Calculated properties

Crystal  Symmetry  Functional  Remark  Result
strontium cobalt gallium oxide SrCoGaO6  P-31c  PET-OMat-S (machine-learned potential)  -  volume 13.3 Å³/atom
Y8C2BiSb3  Amm2  LDA  -  calculated band gap 0.00 eV
barium neodymium ruthenium oxide Ba2NdRuO6  Fm-3m  SOGGA11  doubtful  calculated band gap 0.00 eV
RhNi7 intermetallic  Fm-3m  GGA-PBEsol  -  volume 10.9 Å³/atom